We ran DFT-r2SCAN on Mn7Fe5Ge6 in Amm2 and found that its density is 7.61 g/cm³, its energy above competing phases is 26 meV/atom, its cohesive energy is 3.98 eV/atom and its states at Fermi level is 0.46 per eV per atom. We ran r2SCAN+rVV10 on Cd8Hg6CuGdTe8Se8 in Pm and found that its density is 6.59 g/cm³, its energy above competing phases is 88 meV/atom and its cohesive energy is 2.52 eV/atom. When Nb4Hf3Sr2Ba2O15 in P4/mmm is calculated with DFT-r2SCAN, the density is 7.44 g/cm³, the energy above competing phases is 18 meV/atom, the cohesive energy is 6.88 eV/atom and the states at Fermi level is 0.10 per eV per atom. We ran r2SCAN+rVV10 on V2Ni2AgNaO8 in P21/m and found that its density is 4.57 g/cm³, its energy above competing phases is 74 meV/atom and its cohesive energy is 5.22 eV/atom. We ran DFT-r2SCAN on Ni2BiTe in P4mm and found that its density is 8.90 g/cm³, its cohesive energy is 3.46 eV/atom and its states at Fermi level is 0.845 per eV per atom. We ran r2SCANh on Cu16In8Al7TcS32 in P-4 and found that its density is 4.26 g/cm³. We ran r2SCAN+rVV10 on Ca10(AsO4)6(O2) in P1 and found that its density is 3.76 g/cm³, its energy above competing phases is -1 meV/atom and its cohesive energy is 5.26 eV/atom. We ran DFT-r2SCAN on KTb3Ni8As8 in P4/mmm and found that its density is 7.76 g/cm³, its energy above competing phases is 56 meV/atom and its states at Fermi level is 0.44 per eV per atom. When Hf6Y5La2N15 in C2/m is calculated with DFT-r2SCAN, the density is 8.62 g/cm³, the energy above competing phases is 49 meV/atom, the cohesive energy is 6.81 eV/atom and the states at Fermi level is 0.08 per eV per atom. We ran DFT-r2SCAN on HgAuMn in P4/nmm and found that its density is 13.56 g/cm³, its energy above competing phases is 117 meV/atom, its cohesive energy is 2.47 eV/atom and its states at Fermi level is 0.25 per eV per atom. When HfErN2 in R-3m is calculated with DFT-r2SCAN, the density is 12.34 g/cm³, the energy above competing phases is -14 meV/atom and the states at Fermi level is 0.21 per eV per atom. We ran DFT-r2SCAN on NiBi2O4 in P4/ncc and found that its density is 8.79 g/cm³, its energy above competing phases is 18 meV/atom and its cohesive energy is 4.15 eV/atom.